Simulation summary

At the DFT (PBE) level, CdZnTe₂ [R3m, #160] (+2% uniaxial strain along [11-20]) shows a unit-cell parameter a of 4.515 Å, a cell parameter along the c axis of 22.18 Å, a density of 5.434 g/cm3, a nearest-neighbor distance averaged over all atoms of 2.726 Å, a d_min(Te–first shell) of 2.675 Å and a first-shell Te bond distance (max.) of 2.855 Å. According to DFT (PBE), Sb2FeGaO6 [R3] (-3% biaxial strain in the (0001) plane) has an out-of-plane strain ε⊥ for the (0001) orientation of 0.414 %.